an adsorbed Pt monomer at a type-B step (triangular microfacet) on Rh(111) was studied in RPBE, where its step attachment energy at the ascending step edge, relative to the terrace (negative if bound to the step) equals -0.765 eV. Within r2SCAN+rVV10, a single adatom of Ti at a step of type A (square microfacet) on Hf(0001) (remark: the slab's magnetism may be an artefact) is found to have a step attachment energy at the ascending step edge, relative to the terrace (negative if bound to the step) of -0.613 eV. an adsorbed Bi monomer at a type-B step (triangular microfacet) on Zn(0001) was studied in r2SCAN+rVV10 (remark: the adatom is metastable, as it's lower once it enters or rearranges the surface), where its step attachment energy at the ascending step edge, relative to the terrace (negative if bound to the step) equals -0.810 eV.